Simulation summary

Mo on Zr's site in monoclinic ZrO2 (P21/c) (charge 0, spin 1, about C1 symmetry, nucleus: Mo with 7 O at 2.02 to 2.21 Å, part of the defect and with the most spin) was studied in r2SCAN on HSE06 geometries, where its net spin on the atom (in its Voronoi cell) equals 1.592 electrons.

The C_i–Mg_Si complex in 4H-SiC (4H polytype, charge +1, spin 1/2, on the quasi-cubic site of Si, about Cs symmetry, nucleus: Si with 4 C at 1.87 to 1.95 Å, 3.04 Å from the atom with the most spin, mean of 2 alike) was studied in r2SCAN on HSE06 geometries, where its net spin on the atom (in its Voronoi cell) equals 0.016 electrons.

Within PBEsol on HSE06 geometries, interstitial Zn in diamond-cubic Ge (Fd-3m) (at the measured lattice, charge +1, spin 1/2, about Td symmetry, nucleus: Ge with 4 Ge at 2.45 to 2.51 Å and 1 Zn at 2.57 Å, 2.57 Å from the atom with the most spin, mean of 4 alike) (remark: probably depends on the cell's size) is found to have a net spin on the atom (in its Voronoi cell) of 0.021 electrons.

The Sn_Hf–S_O complex in monoclinic HfO2 (charge +1, spin 1/2, on the O site with 3 Hf at a mean 2.08 Å, about C1 symmetry, nucleus: Sn with 5 O at 2.01 to 2.22 Å and 1 S at 2.33 Å, part of the defect, 2.33 Å from the atom with the most spin) was studied in r2SCAN on HSE06 geometries (remark: this charge is never the stable one), where its net spin on the atom (in its Voronoi cell) equals 0.001 electrons.